magnesium silicofluoride [P312, No. 149] / r²SCAN0 / volume 12.9 Å^3/atom
manganic phosphate [C2/c, No. 15] / r²SCAN+U+rVV10 / volume 10.8 Å^3/atom
vanadium(II) oxide [C2/m, No. 12] / r²SCAN / D_calc 5.46 g/cm³ / cohesive energy per atom 5.99 eV/atom / density of states at the Fermi level 0.68 per eV per atom [lab value: VO (Fm-3m): density 5.6 g/cm³, cohesive energy 1195 kJ/mol (heats of formation)]
CeCo2Be2 [I4/mmm, No. 139] / PBE / G 27 GPa / Young's modulus E 74 GPa
NaSO3F·H2O [Cc, No. 9] / DD-r²SCANH / bandgap difference (lowest direct − fundamental, DD-r2SCANH) 0.00 eV
Hf2Os3IrGe2 [P-4m2, No. 115] / r²SCAN / ΔE_f -0.33 eV/atom
cuprous iodide [P3m1, No. 156] / vdW-DF-cx / D_calc 6.00 g/cm³ / formation energy with respect to competing phases 55 meV atom⁻¹ [lab value: CuI (F-43m): density 5.63 g/cm³ (298 K)]
LuAgTe2 [R-3m, No. 166] / r²SCAN+rVV10 / D_calc 7.97 g/cm³ / formation energy with respect to competing phases 61 meV atom⁻¹ / cohesive energy per atom 4.11 eV/atom [lab value: LuAgTe2 (trigonal, CuScS2 type, P3m1): density 8.06 g/cm³ (X-ray)]
Rb2MgBr4 [I4/mmm, No. 139] / r²SCAN / D_calc 3.55 g/cm³ / formation energy with respect to competing phases 3 meV atom⁻¹ / cohesive energy per atom 3.10 eV/atom
TlYI4 [P2/c, No. 13] / r²SCAN / D_calc 4.74 g/cm³ / formation energy with respect to competing phases 11 meV atom⁻¹ / cohesive energy per atom 3.21 eV/atom
Li4MgSe3 [Imm2, No. 44] / r²SCAN / ε_elec from r2SCAN 3.99
LaRh2P2 [I4/mmm] / PBE / volume 17.8 Å^3/atom